Calculated properties

[TPSS] SnGe₂O₆ [C2], (001)-plane biaxial strain: +1.2%: volume = 16 Å³ per atom
[PBE+D3(BJ)] SnReS₂Se₂ [P3m1]: average DOS within approximately ±0.4 eV of the Fermi level = 0.474 states/eV per atom